DFT results

amorphous gallium-zinc oxide (2:1 Ga:Zn), Ga atom (with a share of the trapped electrons; neighbours O at 1.88, 1.89 and 2.01 Å; nearest metal Zn at 2.39 Å; 3.34 Å from the defect) at interstitial H (charge -1; as a hydroxyl; nearest metals Ga at 2.5 Å, Zn at 2.6 Å, Ga at 2.7 Å, Zn at 2.7 Å and Zn at 2.9 Å) | LAK ΔSCF on r²SCAN geometries (remark: not checked against measurements; a learned potential made the glass; metals trap two of the electrons; includes a lasting rearrangement of the glass; without the cell's charged background, about 0.2 eV higher per unit of positive charge) | Ga 2p BE shift vs. mean Ga BE of the defect-free film -0.87 eV
amorphous gallium-zinc oxide (5:1 Ga:Zn), Ga atom (with a share of the trapped electrons; neighbours O at 1.86, 1.89 and 1.91 Å; nearest metal Ga at 2.40 Å; 1.43 Å from the defect) at an O vacancy with one H 2.2 Å away (charge -1; as H on metal; the missing O was bonded to 2 Ga and 1 Zn; the metals nearest to the vacant site are Ga at 1.4 Å, Ga at 1.6 Å, Zn at 2.4 Å, Ga at 2.7 Å and Zn at 3.1 Å) | LAK ΔSCF on r²SCAN geometries (remark: not checked against measurements; a learned potential made the glass; metals trap two of the electrons; without the cell's charged background, about 0.2 eV higher per unit of positive charge) | Ga 2p BE shift vs. mean Ga BE of the defect-free film -0.59 eV
amorphous indium-gallium oxide (1:5 In:Ga), Ga atom (neighbours O at 1.86, 1.91, 2.06 and 2.12 Å; H at 1.58 Å; nearest metal Ga at 3.17 Å; 1.58 Å from the defect) at an O vacancy holding one H (charge -1; as H on metal; the missing O was bonded to 3 Ga; nearest metals Ga at 1.6 Å, Ga at 1.8 Å, Ga at 2.5 Å, Ga at 3.4 Å and Ga at 3.6 Å) | LAK ΔSCF on r²SCAN geometries (remark: not checked against measurements; a learned potential made the glass; metals trap two of the electrons, and in HSE06 such forms are almost never as stable as charge +1; without the cell's charged background, about 0.2 eV higher per unit of positive charge) | Ga 2p BE shift vs. mean Ga BE of the defect-free film 0.09 eV
beta-gallia (C2/m, #12), pair made of a substitutional nitrogen impurity at the oxygen site and a substitutional magnesium impurity at the gallium site, charge 0, on the O site with 3 Ga at 1.84 to 1.94 Å and the Ga site with 6 O at 1.94 to 2.07 Å, atom: Ga with 3 O at 1.84 to 1.88 Å and 1 N at 1.93 Å, 1.9 Å from the defect | r²SCAN ΔSCF (remark: such values missed their lab check, which had only other elements) | Ga 2p binding energy shift with respect to the corresponding site in the pristine bulk -0.01 eV | ΔE$_B$(Ga 2p) relative to the perfect-crystal Ga site average 0.03 eV | Ga 2p BE shift due to initial-state effects, relative to the same lattice site in the pristine bulk 0.13 eV | core-hole screening component of the gallium 2p XPS chemical shift vs. the same crystallographic site in the defect-free crystal -0.14 eV
amorphous gallium-zinc oxide (1:2 Ga:Zn), Ga atom (with a share of the trapped electrons; neighbours O at 1.84, 1.89 and 1.96 Å; nearest metal Zn at 2.52 Å; 1.59 Å from the defect) at an O vacancy holding one H (charge -1; as H on metal; the missing O was bonded to 1 Ga and 2 Zn; nearest metals Zn at 1.4 Å, Ga at 1.6 Å, Zn at 2.3 Å, Zn at 3.2 Å and Zn at 3.3 Å) | LAK ΔSCF on r²SCAN geometries (remark: not checked against measurements; a learned potential made the glass; metals trap two of the electrons, and in HSE06 such forms are almost never as stable as charge +1; without the cell's charged background, about 0.2 eV higher per unit of positive charge) | Ga 2p BE shift vs. mean Ga BE of the defect-free film -1.01 eV
Al$_2$O$_3$/GaN(0001) stack, Ga atom (bonded to 4 N at 1.92 to 2.02 Å; 2.4 Å from the defect's centre; 3.5 Å into the GaN from the interface at the Ga face (0001) of GaN) at interstitial H (charge +1; 1.3 Å into the GaN from the interface at the Ga face (0001) of GaN) in a stack | r²SCAN ΔSCF on HSE06 geometries (remark: atoms' shifts narrowly missed their lab check; one small model of the interface; the glass has partly ordered) | Ga 2p binding energy minus its average over interior sites of the GaN without the defect 0.51 eV
gallium(III) arsenide, interstitial nickel atom, charge 0, atom: Ga with 1 Ni at 2.42 Å and 4 As at 2.44 to 2.52 Å, 2.4 Å from the defect | HSE06 ΔSCF on r²SCAN geometries (remark: such values missed their lab check, which had only other elements; one k-point can split like atoms by about 0.3 eV) | ΔBE(Ga 2p) vs. defect-free bulk -0.14 eV